Computed values

Zn4S3Se (space group P3m1), (11-20) surface, 9.6 Å film | r2SCAN meta-GGA | average nearest-neighbor distance: 2.303 Å | slab thickness d between the centres of the outermost atoms: 8.334 Å | smallest interatomic separation: 2.235 Å